DFT results

SrAuSb (P-6m2); r²SCAN; near-Fermi-level density of states (DOS, window half-width ≈ 0.2 eV) 0.223 states/eV per atom; ⟨vF⟩ 4.312 10⁵ m/s